Computed values

Compound & Symmetry & Case & Theory & Remark & Volume per atom [Å³ per atom] \\
\hline
K$_2$TiF$_4$Cl$_2$ & C2/m & - & PBE0 & - & 20.2 \\
PdIn$_2$ & I4/mcm & - & WC & - & 20.4 \\
ordered Mg$_{0.5}$Cd$_{0.5}$O & I$\bar{4}$2d & - & LAK & - & 14.2 \\
NaCu$_2$Ag$_3$Cl$_6$ & C2 & - & r2SCAN & - & 24.1 \\
Ag$_2$YInI$_6$ & R3 & - & PET-OMat-S (machine-learned potential) & - & 38.7 \\
Ti$_3$Ga$_5$ & Pmmm & - & BLYP & - & 16.8 \\
Hf$_6$N$_2$O & P$\bar{3}$1m & 7.5 GPa & MACE-MPA-0 (machine-learned potential) & - & 14.9 \\
Sn$_5$PbS$_2$Se$_4$ & C2/m & - & SOGGA & - & 25.3 \\
ordered Hg$_{0.25}$Zn$_{0.75}$S & Cm & 2 GPa & LDA & - & 19.8 \\
Be$_3$ZnSe$_4$ & P$\bar{4}$3m & +1% isotropic strain within the (110) plane & GFN1-xTB (tight binding) & - & 19.0 \\
KBr$_2$ & R$\bar{3}$m & - & r2SCAN & - & 45.6 \\
LaCo$_2$NiCu$_2$ & Cccm & - & r2SCAN & - & 14.9 \\
Cs$_2$NaLiZn$_2$Se$_4$ & C222 & - & PET-OMat-S (machine-learned potential) & - & 28.3 \\
LiLaAg$_2$P$_2$ & P$\bar{3}$m1 & - & HSE06 & - & 18.8 \\
Y$_2$InBiO$_7$ & Ama2 & - & SevenNet-0 (machine-learned potential) & - & 14.0 \\
ordered PbSi$_{0.25}$Ge$_{0.75}$ & Pmm2 & - & SevenNet-l3i5 (machine-learned potential) & doubtful: it relaxed to a cell whose proportions differ from the given one's by over 8% & 31.3 \\